{"compound": "YTi2N3", "space_group": "I4/mmm", "method": "r2SCAN", "volume [Å³ per atom]": 11.3}
{"compound": "niobium gallium carbide", "space_group": "#166", "method": "SevenNet-0 (machine-learned potential)", "volume [Å³ per atom]": 14.8}